First-principles data

the reaction Ru(C6H6)(chd)* → Ru(cyclo[CH2CHCHCHCHCH])(C6H6)* + H* on Ru(10-15) precovered with 5.9 NH per nm² (1.69 nm² cell, chd: 1,3-cyclohexadiene) was studied in r2SCAN+rVV10//rev-vdW-DF2 (remark: the same calculation in rev-vdW-DF2 missed its lab check on clean surfaces' barriers; the barrier may be far too high, as the path may not begin at the reactant's lowest pose; the layer rearranges into a higher form than its reference, and a lower one may exist; the search may have missed a lower arrangement of the layer; DFT didn't follow the whole path), where its energy of the transition state relative to the gas-phase reactant equals -1.55 eV.

Within optB88-vdW//rev-vdW-DF2, the dissociation of adsorbed HCOOH into adsorbed COOH and H on CO-precovered Mo(321) (9.0 CO per nm²) (1.11 nm² of surface per periodic cell) (remark: the same calculation in rev-vdW-DF2 missed its lab check on clean surfaces' barriers; the layer has a lower arrangement that the search missed; the layer rearranges into a higher form than its reference, and a lower one may exist; the search may have missed a lower arrangement of the layer; any barrier to entering the layer is left out) is found to have an energy of the transition state relative to the gas-phase reactant of -0.70 eV.